cubic rubidium cadmium chloride by PBEsol+D3 → Poisson's ratio (Hill average) 0.305, longitudinal speed of sound in a polycrystal 4.335 km/s, transverse speed of sound in a polycrystal 2.295 km/s, elastic Debye temperature 253.7 K
wurtzite cadmium selenide (P63mc), +1% [0001] uniaxial strain by GGA-PBE → energy relative to the unstrained cell 0.418 meV/atom, uniaxial stress, positive in tension 0.551 GPa
WSnO5 (Pmc21), +2% [001] uniaxial strain by GGA-PBEsol → volume 16.3 Å³/atom
Co3Ir3MoTi (P-4m2), -1% (001) biaxial strain by GGA-PBEsol → density of states within about 0.2 eV of the Fermi level 0.665 states/eV per atom, energy relative to the unstrained cell 4.366 meV/atom, mean in-plane stress, positive in tension -5.291 GPa
CuSnO2 (Pm) by PBE+D3(BJ) → formation energy -0.80 eV/atom
ordered Zr0.5Ti0.5S2 (Pmmn) by LDA (remark: doubtful: it relaxed to a cell whose proportions differ from the given one's by over 8%) → electron effective mass 1.18 m_e
InMg (Pm-3m) by WC → density of states within about 0.2 eV of the Fermi level 0.406 states/eV per atom, mean Fermi velocity 14.40 10⁵ m/s
Ag2BaO2 (I41/amd), +1% (110) biaxial strain by GGA-PBE → calculated band gap 1.80 eV
As3GaN4 (P3m1) by LDA (remark: doubtful: it includes the strain energy of another functional's geometry) → formation energy 0.18 eV/atom
Ag6Au5Sb3 (P3m1) by GGA-PBEsol → density 12.57 g/cm³, mean distance to the nearest neighbour 2.889 Å, lattice constant a 3.022 Å, lattice constant c 33.34 Å, mean distance from the Sb site to its 12 nearest neighbours 3.064 Å
CuCd (Amm2) by GGA-PBEsol → density of states within about 0.2 eV of the Fermi level 0.321 states/eV per atom, mean Fermi velocity 12.21 10⁵ m/s
palladium diselenide (Pa-3) by GGA-PBE → lattice constant a 6.268 Å, density 7.131 g/cm³, mean distance to the nearest neighbour 2.499 Å [lab value: PdSe2 (distorted pyrite-type orthorhombic, Pbca): density = 6.77 g/cm³]